Computed values

1. V$_{3}$Te$_{4}$ (vanadium telluride) (space group #12), +1.5% shear strain between [100] and [010]: PBEsol+DMFT long-time d-shell moment in the paramagnet (maximum over sites) 2.348 Bohr magnetons, largest unscreened (instantaneous) d-shell local moment 2.769 Bohr magnetons
2. CoPd$_{4}$In$_{3}$ intermetallic (space group #10): PBEsol+DMFT long-time d-shell moment in the paramagnet (maximum over sites) 1.463 Bohr magnetons, largest unscreened (instantaneous) d-shell local moment 1.764 Bohr magnetons, ratio of the quasiparticle effective mass to the band mass 4.449
3. MnFeIr2Co2Pb2 (space group P-4m2), on the lattice of MnFeIr2Co2Ga2: PBEsol+DMFT long-time d-shell moment in the paramagnet (maximum over sites) 3.548 Bohr magnetons, largest unscreened (instantaneous) d-shell local moment 3.700 Bohr magnetons
4. AgFe$_{2}$SbTe$_{4}$ (space group #39), -1.2% biaxial strain in the (001) plane: PBEsol+DMFT long-time d-shell moment in the paramagnet (maximum over sites) 2.571 Bohr magnetons, largest unscreened (instantaneous) d-shell local moment 2.736 Bohr magnetons